Al6Sb2PAs3 [Cm] by PBEsol (remark: doubtful: it includes the strain energy of another functional's geometry) -> energy of mixing from Al2PAs and Al2SbAs in the R3m structure -1.075 meV/atom